{"formula": "triclinic Ga₂PtCoO₆", "sg": "P1̄, triclinic", "xc": "r2SCAN+U", "largest atom-resolved magnetic moment [μ_B]": 2.60, "magnetization [T]": 0.00, "energy by which FM order is favored over the best competing order [meV per magnetic atom]": -1}
{"formula": "MgCrS2", "sg": "C2/c", "xc": "r²SCAN", "largest atom-resolved magnetic moment [μ_B]": 3.43, "magnetization [T]": 0.00, "energy by which FM order is favored over the best competing order [meV per magnetic atom]": -36}
{"formula": "triclinic WMn₂O₅", "sg": "P1, triclinic", "xc": "r2SCAN+U", "largest atom-resolved magnetic moment [μ_B]": 4.16, "magnetization [T]": 0.00, "energy by which FM order is favored over the best competing order [meV per magnetic atom]": -29}
{"formula": "Cr2SiOSe4", "sg": "Pmma", "xc": "r2SCAN+rVV10", "largest atom-resolved magnetic moment [μ_B]": 2.81, "magnetization [T]": 0.00, "absolute DOS spin polarization at E_F [%]": 0.00, "energy by which FM order is favored over the best competing order [meV per magnetic atom]": -9}
{"formula": "rhombohedral Ir₂₂Nb₃Ta₃", "sg": "R3, rhombohedral", "xc": "r²SCAN", "largest atom-resolved magnetic moment [μ_B]": 0.34, "magnetization [T]": 0.00, "absolute DOS spin polarization at E_F [%]": 0.00, "energy by which FM order is favored over the best competing order [meV per magnetic atom]": -4}
{"formula": "orthorhombic Co₃ZrGe₃", "sg": "Fmmm, orthorhombic", "xc": "r²SCAN", "largest atom-resolved magnetic moment [μ_B]": 0.37, "magnetization [T]": 0.00, "absolute DOS spin polarization at E_F [%]": 0.00}
{"formula": "CaTiO2", "sg": "R-3m", "xc": "r2SCAN+U", "largest atom-resolved magnetic moment [μ_B]": 1.25, "magnetization [T]": 0.00, "energy by which FM order is favored over the best competing order [meV per magnetic atom]": -143}
{"formula": "trigonal Co₉Ta₂Hf", "sg": "P3̄m1, trigonal", "xc": "r²SCAN", "largest atom-resolved magnetic moment [μ_B]": 0.97, "magnetization [T]": 0.52, "absolute DOS spin polarization at E_F [%]": 94, "energy by which FM order is favored over the best competing order [meV per magnetic atom]": 11}
{"formula": "Rb2Cu3SbF11", "sg": "Cm", "xc": "r2SCAN+U", "largest atom-resolved magnetic moment [μ_B]": 0.80, "magnetization [T]": 0.00, "energy by which FM order is favored over the best competing order [meV per magnetic atom]": -18.9}
{"formula": "tetragonal Co₄SmB₄", "sg": "P4₂/n, tetragonal", "xc": "r²SCAN", "remark": "4f moments left out; the magnetic order is undecided", "largest atom-resolved magnetic moment [μ_B]": 0.47, "magnetization [T]": 0.00, "absolute DOS spin polarization at E_F [%]": 0.00, "energy by which FM order is favored over the best competing order [meV per magnetic atom]": -1}
{"formula": "Cu2NiF8", "sg": "P21", "xc": "r2SCAN+U", "largest atom-resolved magnetic moment [μ_B]": 1.64, "magnetization [T]": 0.00, "energy by which FM order is favored over the best competing order [meV per magnetic atom]": -107}
{"formula": "Ti2TcO6", "sg": "P2/m", "xc": "r²SCAN", "largest atom-resolved magnetic moment [μ_B]": 1.55, "magnetization [T]": 0.00, "energy by which FM order is favored over the best competing order [meV per magnetic atom]": -167.1}
{"formula": "tetragonal Fe₂BaP₄", "sg": "I4/mmm, tetragonal", "xc": "r²SCAN", "remark": "the magnetic order is undecided", "largest atom-resolved magnetic moment [μ_B]": 1.47, "magnetization [T]": 0.00, "absolute DOS spin polarization at E_F [%]": 0.00, "energy by which FM order is favored over the best competing order [meV per magnetic atom]": -3}
{"formula": "hexagonal GaFe₄Sb₃", "sg": "P6₃/mmc, hexagonal", "xc": "r²SCAN", "remark": "the magnetic order is undecided", "largest atom-resolved magnetic moment [μ_B]": 2.54, "magnetization [T]": 0.01, "absolute DOS spin polarization at E_F [%]": 4, "energy by which FM order is favored over the best competing order [meV per magnetic atom]": -62.7}
{"formula": "MnFe5B3", "sg": "Cmcm", "xc": "r²SCAN", "largest atom-resolved magnetic moment [μ_B]": 2.82, "absolute DOS spin polarization at E_F [%]": 34, "energy by which FM order is favored over the best competing order [meV per magnetic atom]": 10}
{"formula": "NaSrRuSiO6", "sg": "F-43m", "xc": "HSE06", "largest atom-resolved magnetic moment [μ_B]": 1.51, "magnetization [T]": 0.00, "energy by which FM order is favored over the best competing order [meV per magnetic atom]": -89}
{"formula": "Cu2MgO4", "sg": "Fd-3m", "xc": "r²SCAN", "largest atom-resolved magnetic moment [μ_B]": 1.04, "magnetization [T]": 0.65, "energy by which FM order is favored over the best competing order [meV per magnetic atom]": 9}
{"formula": "monoclinic ZrMnGeN₃", "sg": "C2, monoclinic", "xc": "r²SCAN", "remark": "the magnetic order is undecided", "largest atom-resolved magnetic moment [μ_B]": 3.76, "magnetization [T]": 0.10, "absolute DOS spin polarization at E_F [%]": 6, "energy by which FM order is favored over the best competing order [meV per magnetic atom]": -279}
{"formula": "triclinic RuCr₂BaO₆", "sg": "P1̄, triclinic", "xc": "r2SCAN+U", "remark": "the magnetic order is undecided", "largest atom-resolved magnetic moment [μ_B]": 2.41, "magnetization [T]": 0.40, "absolute DOS spin polarization at E_F [%]": 100, "energy by which FM order is favored over the best competing order [meV per magnetic atom]": -82}
{"formula": "tetragonal Hg₂AgPu₅", "sg": "I4/mcm, tetragonal", "xc": "r²SCAN", "largest atom-resolved magnetic moment [μ_B]": 5.44, "magnetization [T]": 1.65, "absolute DOS spin polarization at E_F [%]": 54, "energy by which FM order is favored over the best competing order [meV per magnetic atom]": 5}
{"formula": "monoclinic CrP₂N₅", "sg": "C2/c, monoclinic", "xc": "r2SCAN+rVV10", "largest atom-resolved magnetic moment [μ_B]": 0.86, "magnetization [T]": 0.11, "absolute DOS spin polarization at E_F [%]": 100, "energy by which FM order is favored over the best competing order [meV per magnetic atom]": 14}
{"formula": "orthorhombic UScGdO₆", "sg": "Pmmn, orthorhombic", "xc": "r²SCAN", "largest atom-resolved magnetic moment [μ_B]": 6.86, "magnetization [T]": 0.00, "energy by which FM order is favored over the best competing order [meV per magnetic atom]": -2}
{"formula": "triclinic AlMnBa₂N₃", "sg": "P1̄, triclinic", "xc": "r²SCAN", "largest atom-resolved magnetic moment [μ_B]": 3.64, "magnetization [T]": 0.00, "energy by which FM order is favored over the best competing order [meV per magnetic atom]": -242}
{"formula": "Co3AsP", "sg": "P21/m", "xc": "r2SCAN+rVV10", "largest atom-resolved magnetic moment [μ_B]": 1.16, "magnetization [T]": 0.00, "absolute DOS spin polarization at E_F [%]": 0.00, "energy by which FM order is favored over the best competing order [meV per magnetic atom]": -8}
{"formula": "rhombohedral TaInO₂", "sg": "R3̄, rhombohedral", "xc": "r²SCAN", "remark": "the magnetic order is undecided", "largest atom-resolved magnetic moment [μ_B]": 0.11, "magnetization [T]": 0.06, "absolute DOS spin polarization at E_F [%]": 75}
{"formula": "cubic Fe₄TiZr", "sg": "F4̄3m, cubic", "xc": "r²SCAN", "largest atom-resolved magnetic moment [μ_B]": 2.51, "magnetization [T]": 0.95, "absolute DOS spin polarization at E_F [%]": 8}
{"formula": "orthorhombic Ni₂Ba₃O₅", "sg": "Pmma, orthorhombic", "xc": "r2SCAN+U", "largest atom-resolved magnetic moment [μ_B]": 1.52, "magnetization [T]": 0.00, "energy by which FM order is favored over the best competing order [meV per magnetic atom]": -122}
{"formula": "monoclinic YSrO₂", "sg": "P2₁/m, monoclinic", "xc": "r²SCAN", "largest atom-resolved magnetic moment [μ_B]": 0.09, "magnetization [T]": 0.00, "absolute DOS spin polarization at E_F [%]": 11, "energy by which FM order is favored over the best competing order [meV per magnetic atom]": 79}
{"formula": "monoclinic Fe₃CrAs₃", "sg": "C2/m, monoclinic", "xc": "r2SCAN+rVV10", "remark": "the magnetic order is undecided", "largest atom-resolved magnetic moment [μ_B]": 2.83, "magnetization [T]": 0.08, "absolute DOS spin polarization at E_F [%]": 6, "energy by which FM order is favored over the best competing order [meV per magnetic atom]": -58}
{"formula": "Lu2Fe3Ru", "sg": "P63/mmc", "xc": "GGA-PBEsol", "largest atom-resolved magnetic moment [μ_B]": 1.67, "magnetization [T]": 0.00, "absolute DOS spin polarization at E_F [%]": 0.00, "energy by which FM order is favored over the best competing order [meV per magnetic atom]": -14}
{"formula": "tetragonal FeO₂", "sg": "I4̄2d, tetragonal", "xc": "r²SCAN", "largest atom-resolved magnetic moment [μ_B]": 2.62, "magnetization [T]": 0.00, "energy by which FM order is favored over the best competing order [meV per magnetic atom]": -259}
{"formula": "triclinic RuAg₄O₅", "sg": "P1̄, triclinic", "xc": "r²SCAN", "largest atom-resolved magnetic moment [μ_B]": 1.33, "magnetization [T]": 0.00, "energy by which FM order is favored over the best competing order [meV per magnetic atom]": -26}